DFT results

* ordered ReSTe0.25Se0.75 (space group R3m): HISS energy of mixing from ReSTe and ReSSe in the F-43m structure 10.04 meV/atom